Computed values

HSE06 on r2SCAN+rVV10 geometries run on polar orthorhombic (Pca21) Hf0.5Zr0.5O2 with Si on 6.25% of the cation sites and uncompensated vacancies on 1.56% of the O sites, stress-free, one quasi-random Hf15Zr15Si2O63 cell, uniform polarization reversal through the tetragonal structure (remark: not checked against measurements; the tetragonal structure is distorted) finished: switching barrier = 44.9 meV per formula unit
r2SCAN+rVV10 run on freestanding (-111)-oriented monoclinic HfO₂ (P21/c) thin film with a thickness of 6 cation layers, with 2 H2O taken up on each face, doped with 2 Al for Hf and 1 O vacancy per 44 Å² cell, dopants in the outermost cation layer (remark: not checked against measurements; includes a lasting rearrangement of the host; sensitive to the arrangement of H) finished: change on doping in the vacuum-level step (face near the dopants minus far face) = -0.82 eV
r²SCAN run on amorphous In-Ga-O with In:Ga = 2:1, O atom (bonded to 2 In and 1 Ga; to 2 In and 2 Ga without the defect; 2.03 Å from the defect) at an O vacancy (charge 0; the missing O was bonded to 3 In and 1 Ga; nearest metals In at 2.0 Å, In at 2.1 Å, In at 2.1 Å, Ga at 2.3 Å and Ga at 4.0 Å) (remark: such values missed their lab check; a learned potential made the glass; it may ionize in a larger cell) finished: quadrupole coupling C_Q of ¹⁷O = 5.32 MHz, field-gradient asymmetry η = 0.49
PBEsol on rescaled r2SCAN geometries run on HfSi₂ [Cmcm, No. 63], freestanding 2.43 nm (010) film, 16 atomic layers, both faces Si-terminated and cut 2.10 Å above the next Hf layer, 300 K, current along [100] (remark: not checked against measurements) finished: ballistic conductance per width (Fermi level shifted by -0.2 eV) = 14.4 G₀/nm, ballistic conductance per width (Fermi level shifted by -0.1 eV) = 13.9 G₀/nm, ballistic conductance per width (Fermi level shifted by +0.1 eV) = 12.1 G₀/nm, ballistic conductance per width (Fermi level shifted by +0.2 eV) = 12.8 G₀/nm
PBEsol on rescaled r2SCAN geometries run on Cu [Fm-3m, No. 225], Co_Cu-N_i pair, 108-site supercell, 3.12 Å apart, sharing 3 host neighbours, N beside 6 Cu (remark: not checked against measurements) finished: binding energy (positive if they attract) = -0.071 eV
HSE06 run on N vacancy near the interface of SiO2 on Si3N4 (model 2), 0.4 Å into the amorphous SiO2 from interface 2, at a site bonded to 3 Si (remark: one site in one model; shallow levels aren't counted; includes a wider rearrangement of the stack; the defect moves or rebonds away from this site) finished: stable charge with the Fermi level at the VBM of amorphous Si3N4 = 1 e, stable charge with the Fermi level at the CBM of amorphous Si3N4 = -1 e
r2SCAN+rVV10 on rev-vdW-DF2 geometries run on clean Pd(111) single-crystal surface, ordered monolayer of the phosphonic acid C12H27O3P (R-PO(OH)2 → RPO3H* + ½ H2, R = dodecyl) (remark: this kind of calculation missed its lab check; r2SCAN+rVV10's magnetism here may be an artefact; at one density or more, without spin, though the layer may be magnetic) finished: packing density with the lowest energy per molecule (out of 3.81, 4.36 and 5.09) = 3.81 molecules/nm²
LDA run on Sr-doped polar orthorhombic HfO₂ (Pca2₁) with Sr on 6.25% of cation sites and charge-compensating vacancies on 3.12% of O sites, (111) film at -2% biaxial strain, one quasi-random Hf30Sr2O62 cell, uniform polarization reversal with the polar and spacer layers swapping roles (remark: the same calculation in r2SCAN+rVV10 missed its lab check; real films switch at far lower fields) finished: intrinsic coercive field from the path's steepest slope (forward) = 8.3 MV/cm, intrinsic coercive field from the path's steepest slope (backward) = 4.3 MV/cm
PBEsol run on Y- and W-codoped o-HfO₂ (Pca2₁), Y at 12.5% and W at 6.25% of the cation sublattice, stress-free, one quasi-random Hf26Y4W2O64 cell finished: mean static permittivity (at fixed strain) = 24.1, static permittivity along the long axis a (at fixed strain) = 20.6, static permittivity along b (at fixed strain) = 27.3, static permittivity along the polar axis c (at fixed strain) = 24.4
transition-state theory on RPBE//r2SCAN+rVV10 run on α-cristobalite SiO₂(101) with a single-silanol density of 4.9 nm⁻², reaction O-SiH2(OH)* + H2O → O-SiH(OH)2* + H2 (co-reactant's ligand exchange; following O-H* + SiH2(NEt2)2 → O-SiH2(NEt2)* + HNEt2 and then O-SiH2(NEt2)* + H2O → O-SiH2(OH)* + HNEt2; the grafted Si is bonded to one O of the surface), 1.63 nm² cell (remark: r2SCAN+rVV10 missed its lab check on barriers; a higher saddle may lie on the way) finished: log10 of the rate of crossing the barrier in s⁻¹ (from the gas at 1 Torr, per free site, 100 °C) = -16.1, log10 of the rate of crossing the barrier in s⁻¹ (from the gas at 1 Torr, per free site, 200 °C) = -12.7, log10 of the rate of crossing the barrier in s⁻¹ (from the gas at 1 Torr, per free site, 300 °C) = -10.5, log10 of the rate of crossing the barrier in s⁻¹ (from the gas at 1 Torr, per free site, 400 °C) = -8.9, log10 of the rate constant of crossing the barrier in s⁻¹ (from the adsorbed state, 100 °C) = -9.8, log10 of the rate constant of crossing the barrier in s⁻¹ (from the adsorbed state, 200 °C) = -5.5
rev-vdW-DF2 run on Ir(CH₂CHCH₂)* → Ir* + CH₂CHCH₂* (IrSi(011), b < a < c, Si-terminated, precovered with 15.3 Si nm⁻²), 1.57 nm² cell (remark: this method missed its lab check on clean surfaces' barriers; the surface itself rearranges; the layer is metastable; the clean surface was searched harder than the layer; no saddle was found on the path) finished: energy of the proposed path's top less that on the clean surface, both relative to the gas = -2.95 eV
HSE06 at r2SCAN's lattice run on ordered Hf₀.₅Zr₀.₅O₂ [Pc, No. 7], (F_O–Si_Hf) defect complex, polar orthorhombic phase, Hf and Zr in alternate (001) planes, charge -1, at a 4-fold site of O, C1 symmetry, atom: the defect's F, with 1 Hf, 2 Zr and 3 O as neighbours finished: single-atom (Einstein) wavenumber (stiffest axis, with all other atoms held) = 472 cm-1
r2SCAN ΔSCF on r2SCAN+rVV10 geometries run on hydroxylated wurtzite ZnO(0001) surface with 5.6 OH per nm² in bridge sites, C atom (in C9H17N2Zr; bonded to H, 2 C and Zr; one of 5 alike) of the adsorbed product of the step O-H* + ZrCp(NMe2)3 → O-Zr(C5H5)(NMe2)2* + HNMe2, coverage 0.92 per nm² (remark: not checked against measurements; the slab has an unscreened polarization field; the product may have lower forms) finished: core-level C 1s binding-energy shift (relative to C bonded to H, 2 C and Zr in gaseous ZrCp(NMe2)3) = -2.15 eV, initial-state part of the C 1s shift (relative to C bonded to H, 2 C and Zr in gaseous ZrCp(NMe2)3) = -1.33 eV, final-state (screening) part of the C 1s shift (relative to C bonded to H, 2 C and Zr in gaseous ZrCp(NMe2)3) = -0.82 eV
r2SCAN with HSE06 band edges run on InAl3P4 [P-43m], Nb on Al's site, an ordered alloy, in the growth that favours it most, with chemical potentials relative to the elements of -1.45 eV for Nb and -0.74 eV for Al (remark: the defect may not keep this charge in a larger cell; not checked against measurements) finished: formation energy with Fermi level at valence band top (charge -2) = 8.04 eV
r²SCAN run on amorphous In-Zn-O with In:Zn = 1:1, In atom (bonded to 5 O at 2.09 to 2.38 Å), defect-free, quenched sample 7 (remark: such values missed their lab check, which had only other elements; a learned potential made the glass) finished: quadrupole coupling C_Q of ¹¹⁵In = -194 MHz, field-gradient asymmetry η = 0.70
r2SCAN+rVV10 on rescaled r2SCAN geometries run on Ni₃Al [Pm-3m, No. 221], Iᵢ, I takes a site of Al and pushes that atom out, under 1 bar of I2, if no compound forms (remark: not checked against measurements; run without spin, though r2SCAN would give the crystal moments; the lowest interstitial has a host atom off its site, which may take a high barrier to reach; in the undisturbed crystal it would dissolve less, bind to vacancies much more strongly and perhaps move faster; the small cell strains the interstitial, raising its energy) finished: log10 of the solubility in I atoms per host atom (100 °C) = -90.0, log10 of the solubility in I atoms per host atom (400 °C) = -51.4, log10 of the solubility in I atoms per host atom (800 °C) = -33.5
DD-PBE0 on HSE06 geometries run on alpha-Al₂O₃, (Mg_Al–Mg_Al) defect complex, charge -1, spin 1/2, about C1 symmetry, nucleus: Mg with 6 O at 1.95 to 2.06 Å, part of the defect, 2.02 Å from the atom with the most spin (remark: the isotropic part lacks core polarization) finished: isotropic ²⁵Mg hyperfine coupling a = 1.89 MHz, axial ²⁵Mg hyperfine coupling b (A∥ = a + 2b) = -0.38 MHz
r²SCAN run on a-In–Ga–Zn–O with cation ratio In:Ga:Zn = 1:4:1, O atom (bonded to 2 Ga and 1 Zn; 2.53 Å from the defect) at interstitial H (charge +1; as a hydroxyl; nearest metals Zn at 2.4 Å, Ga at 2.5 Å, Ga at 2.5 Å, In at 2.7 Å and In at 2.8 Å) (remark: not checked against measurements; a learned potential made the glass; without the cell's charged background, about 0.2 eV higher per unit of positive charge; with the core hole its sign may differ) finished: initial-state O 1s binding-energy shift (relative to its element's mean in the defect-free film) = -0.24 eV, initial-state O 1s binding-energy shift (relative to the same atom without the defect) = 0.18 eV
r²SCAN run on tetragonal ZrO₂:Sn (P42/nmc, Sn at 6.25% of cations), clamped to the polar phase's (001) plane at 0% biaxial strain, in its own lowest orientation, one quasi-random Zr30Sn2O64 cell (remark: not checked against measurements) finished: mean optical permittivity = 5.00
rev-vdW-DF2//r2SCAN+rVV10 run on one-OH-one-H-per-dimer Ge(100)-(2×1) with all OH on the same side of the row, after 1.6 nm⁻² of the OH is displaced by Cl, removal of one surface atom as GeCl2(g), 1.28 nm² cell (remark: not checked against measurements; an upper bound) finished: removal energy (at the easiest site found, with any ligands taken from the surface) = 2.97 eV
RPBE run on boundary diffusion of Al in hcp Ru along the (11-21)[1-100] symmetric tilt boundary (remark: the same calculation in r2SCAN missed its lab check) finished: energy of the substitutional Al above the most stable state of Al there = 0.00 eV, energy of the pair of substitutional Al and a vacancy on Ru sites above the most stable state of Al there = 1.68 eV
PBEsol on rescaled r2SCAN geometries run on Al₃Ti [I4/mmm, No. 139], isolated [001] wire in vacuum, 0.43 nm in diameter,, D022 structure, 8 atoms per repeat, as Al6Ti2 (remark: partly reconstructed from the ideal cut) finished: density of states at the Fermi level = 0.556 states/(eV atom)
r2SCAN + harmonic transition-state theory run on Si dangling bond (three O back bonds) near the SiO₂/Si(001) interface (model 2), 2.6 Å into the amorphous SiO2 from interface 1, total charge 0, reaction: Si• + H2S → Si-SH + H (remark: one path at one site in one model; the bonds that change differ from those named; the released atom ends up bonded, not free; only H's modes are counted; no tunnelling; not checked against measurements) finished: kinetic isotope effect on the reverse rate, hydrogen over deuterium (at 125 °C) = 3.2, kinetic isotope effect on the reverse rate, hydrogen over deuterium (at 400 °C) = 2.4
rev-vdW-DF2 on r2SCAN+rVV10 geometries run on a-SiCN:H (21 at.% H, Si₄₆N₃₂C₂₆H₂₈), reaction Si-C + H2 → Si-H + H-C of one molecule with one Si-C bond, at one 1.91 Å bond picked as typical, with the attacked Si bonded to 2 N and 2 C, and the leaving C to 1 H and 3 Si at angles of 97°, 112° and 127° to the bond (remark: the same calculation in r2SCAN+rVV10 missed its lab check on reaction energies; the glass is a bond-switching model; this glass's gap and easiest reactions may be those of defects) finished: reaction energy (from the free gas and the empty glass, negative if favourable) = 1.79 eV
HSE06-D3(BJ)//r2SCAN+rVV10 run on amorphous Ta2O5 with 4.7 OH per nm², etch step *Ta + *OH + HCl(g) + H2O(g) → *Ta-Cl + H2O(g) + H2O(g) (HCl turning OH into H2O, with H2O as the proton's relay), at a site with one Ta that starts bonded to O at 1.90, O at 1.90, O at 1.90, O at 2.04, O at 2.09 and O at 2.10 Å, 1.27 nm² cell (remark: not checked against measurements; a higher saddle may lie on the way; one patch of a glass that a learned potential made; the saddle covers only a later part of the step; the saddle covers only part of the step; the surface is metastable, as it has a lower form) finished: reverse barrier (from the adsorbed products) = 0.08 eV
ωB97M-V/SMD//B3LYP-D4 run on aqueous-phase rupture of the Si–O linkage by the HF₂⁻ ion in tin silicate modeled as the cluster SiF₃-OSn(OH)₃, 3 further explicit waters, etchant at 1 mol/L, associative path (remark: this method missed its lab check; the change with temperature is unreliable; another path, with a much lower barrier, may be taken instead; the metal has fewer neighbors than in many solids, so may react far more easily than its film; the metal may hold too few waters; forms with a further bridge, which can be much lower, were left out) finished: Gibbs energy barrier at 80 °C (largest rise from the reactants or any minimum reached first) = 28.3 kJ/mol, log10 of the Eyring rate per bond in s⁻¹ (80 °C, 1 mol/L of etchant) = 8.7
PBEsol run on In_2/RuAl(110) (clean surface), lowest flat-lying form finished: shortest In-In distance within the cluster = 3.20 Å, shortest distance to a surface Ru atom = 2.62 Å, net Bader charge on the cluster = 0.50 e, net Hirshfeld spin moment on the cluster = 0.0 μB, adhesion energy against the free cluster frozen in this shape (positive if bound) = 5.66 eV
harmonic transition-state theory on optB88-vdW//rev-vdW-DF2 run on the reaction Zr(cyclo[C(CH2)CHCHCHCH])(CH3O)(MeCp)(CH3)* → Zr(CH3O)(MeCp)(CH3)* + cyclo[C(CH2)CHCHCHCH]* on Si-terminated ZrSi2(021) (axes c < a < b) (remark: the same calculation in rev-vdW-DF2 missed its lab check on barriers) finished: log10 of the forward rate constant in s⁻¹ (200 °C) = -1.9, log10 of the forward rate constant in s⁻¹ (300 °C) = 0.7, log10 of the forward rate constant in s⁻¹ (400 °C) = 2.5, log10 of the backward rate constant in s⁻¹ (300 °C, per site at unit coverages) = -6.3
harmonic transition-state theory on rev-vdW-DF2 run on the reaction Ir(EtCp)(chd)* → Ir(cyclo[CH2CHCHCHCHCH])(EtCp)* + H* on Ir(211) precovered with 1.6 (EtCp) per nm², 1.82 nm² cell, chd: 1,3-cyclohexadiene (remark: this method missed its lab check on clean surfaces' barriers; an adsorbate's ring lies on the surface, and has nearly left its metal; may be too fast, as any rise to the separated fragments isn't counted) finished: log10 of the forward rate constant in s⁻¹ (200 °C) = 10.0, log10 of the forward rate constant in s⁻¹ (300 °C) = 10.6, log10 of the forward rate constant in s⁻¹ (400 °C) = 10.9
r²SCAN run on W [Im-3m, No. 229], ordered alloy with Be substituting for 1 of 16 W atoms, neutral W15Be cell of symmetry Pm-3m, in tension along [100], other stresses relaxed finished: strain energy (at 1% tensile strain) = 1.9 meV/atom, strain energy (at 2.5% tensile strain) = 11.3 meV/atom, strain energy (at 5% tensile strain) = 42.2 meV/atom, strain energy (at 7.5% tensile strain) = 88.1 meV/atom, strain energy (at 10% tensile strain) = 143.1 meV/atom, strain energy (at 12.5% tensile strain) = 202.3 meV/atom
optB88-vdW//rev-vdW-DF2 run on Ni(cyclo[CCHCHCHCH]) adsorbed on Al-terminated NiAl(100) (remark: the same calculation in rev-vdW-DF2 missed its lab check) finished: formation energy (against Ni(s), CH4(g) and H2(g)) = 4.10 eV
optB88-vdW on rev-vdW-DF2 geometries run on clean rutile TiO₂ (110) surface, ordered monolayer of the thiol C11H24OS (R-SH → RS* + H*, R = 11-hydroxyundecyl, H* on a surface anion) (remark: not checked against measurements; sensitive to the slab's thickness; a small difference, which magnifies errors; at one density or more, not every molecule is bonded to the surface; at one density or more, protons moved, so the layer isn't quite the equation's product) finished: reaction energy per added molecule (on going from 3.49 to 5.23 per nm², negative if favourable) = -1.6 eV